Calculated properties

Ga4AlN5 (space group I-4)
functional: MACE-MPA-0 (machine-learned potential)
elastic tensor component C44: 151.0 GPa
ν_VRH: 0.238
HV (empirical estimate): 14.98 GPa
aggregate compressional wave velocity VP: 7.286 km s⁻¹
aggregate shear-wave velocity VS: 4.269 km s⁻¹
θD from the mean sound velocity: 624.9 K

orthorhombic HfMoO4 (space group Cmmm), at a pressure of 8 GPa
functional: GGA-PBEsol
calculated bandgap energy: 0.00 eV

hexagonal BaSi2 (space group P6/mmm)
functional: GGA-PBEsol
D(E) averaged from about 0.2 eV below to about 0.2 eV above EF: 0.579 states/eV per atom
mean carrier speed at the Fermi energy: 5.516 10⁵ m/s

hcp Cu, (0001) plane strained biaxially by +1.6%, remaining dimensions unchanged
functional: GGA-PBEsol
average nearest-neighbour interatomic distance: 2.537 Å
shortest Cu nearest-neighbour distance: 2.537 Å
distance from Cu to its farthest first-shell neighbor: 2.564 Å

HfSTe, atomically thin sheet, -1.2% in-plane biaxial strain
functional: PET-MAD-S 1.6 (machine-learned potential)
softest optical mode frequency at q = 0 (negative if unstable): 95.68 cm-1

LiAgTaNbO6 (space group C2)
functional: WC
electron band mass: 1.14 mₑ

tetragonal BSbO4 (space group I41/amd)
functional: r²SCAN
softest optical mode frequency at q = 0 (negative if unstable): 152.6 cm-1
average ε∞: 4.153
polarization-averaged long-wavelength refractive index: 2.038
ne − no: -0.023

tetragonal SnPbBa2O6 (space group P4/mmm)
functional: MACE-MPA-0 (machine-learned potential)
volume: 15.6 Å3/atom

rhombohedral VKSe2 (space group R3m)
functional: rSCAN
remark: doubtful: it includes the strain energy of another functional's geometry
formation energy: -1.12 eV atom⁻¹

cubic GaIn3N4 (space group P-43m), (110) plane strained biaxially by +3.6%, remaining dimensions unchanged
functional: GGA-PBEsol
average nearest-neighbour interatomic distance: 2.088 Å
shortest Ga nearest-neighbour distance: 2.014 Å
distance from Ga to its farthest first-shell neighbor: 2.039 Å

GaAlBi2 (space group P-4m2)
functional: DFT-LDA
remark: doubtful
elastic tensor component C44: 24.35 GPa
ν_VRH: 0.309
aggregate compressional wave velocity VP: 3.261 km s⁻¹
aggregate shear-wave velocity VS: 1.714 km s⁻¹
θD from the mean sound velocity: 180.7 K

trigonal B2NP (space group P3m1)
functional: GGA-PBE
D(E) averaged from about 0.4 eV below to about 0.4 eV above EF: 0.032 states/eV per atom